Calculated properties

crystal & method & interatomic distance R(Hf-H) of the newly created bond in the first product [Å] & Mayer bond order (MBO) of the newly formed Hf–H bond in the first product & Hirshfeld atomic charge of hafnium in product 1 [e] & length of the newly formed Si–I bond in the second product [Å] & second-product Mayer bond order for the newly created Si–I bond & Hirshfeld charge of the silicon atom in the second product [e] \\
\hline
metathesis reaction HfH3I + SiH4 → HfH4 + SiH3I in the gas phase & ωB97X-D3(BJ) & 1.85 & 0.96 & 0.76 & 2.42 & 1.14 & 0.28 \\